The initial uptake of bis(tert-butylimido)bis(dimethylamido)molybdenum after the inhibitor acetylacetone (enol) (100 Pa; a full layer wherever it stays) on bare W(110) versus amorphous Si$_3$N$_4$ with 4.3 NH$_2$ and 4.3 NH per nm² (P$_{prec}$ = 10 Pa) was studied in transition-state theory on rev-vdW-DF2//r2SCAN+rVV10 (no better than guessing on published processes) (remark: this method missed its lab check on sticking probabilities; first steps on ideal surfaces, not a film's selectivity; one patch of a glass that a learned potential made; the limits are for a further step that takes 1 s or no time; the slab has a lower form; this approach missed its lab check on selectivity; uptake on W(110) is rough), where its lower bound on the base-10 logarithm of the uptake rate on W(110) relative to Si$_3$N$_4$ at 350 °C equals -31.7 and its log10(uptake rate on W(110) / uptake rate on Si$_3$N$_4$) at 350 °C, upper limit equals -29.0.